First-principles data

At the LAK level, a neutral O vacancy (site 2 of 3) in Ba3TiFe2O9 in P-3m1 (30-atom cell, from the pure elements) (remark: doubtful: it includes the strain energy of another functional's geometry) shows a defect formation energy of 1.2 eV. At the DFT (PBE) level, a Va_Ga⁰ center (site 2 of 2) in ordered In0.5GaAl0.5O3 in Cm (30-atom host supercell, chemical potentials taken from the elemental phases) shows a defect formation energy of 8.9 eV. According to PET-OMat-S (machine-learned potential), a Va_Sc⁰ center in ScRuB in P31m (27-atom host supercell, chemical potentials taken from the elemental phases) has a defect formation energy of 4.7 eV. At the DFT-LDA level, a neutral H interstitial in GeSb2Se2Te2 in R3m (28-atom cell, from the pure elements) shows a defect formation energy of 0.6 eV. According to DFT (PBE), a Va_N⁰ center (site 2 of 8) in ordered Ge1.5Si1.5N4 in Pm (28-atom host supercell, chemical potentials taken from the elemental phases) (remark: doubtful) has a defect formation energy of 3.8 eV. At the DFT (PBEsol) level, a Va_Al⁰ center (site 2 of 4) in ordered AlAs0.75Sb0.25 in Cm (biaxial ε_∥ = +1.2%, (10-10) plane in the ordered lattice's basis, cell size 32 atoms, μ_i at pure-element values) (remark: doubtful) shows a defect formation energy of 3.4 eV. According to rev-vdW-DF2, a Va_S⁰ center (site 2 of 5) in ordered W0.25Mo0.75S1.25Se0.75 in Cm (24-atom host supercell, chemical potentials taken from the elemental phases) (remark: doubtful: it includes the strain energy of another functional's geometry) has a defect formation energy of 3.5 eV. According to DFT (PBE), an O_i⁰ center in ordered Mg0.5Cd0.5SnO3 in R3 (40-atom host supercell, chemical potentials taken from the elemental phases) has a defect formation energy of 1.8 eV.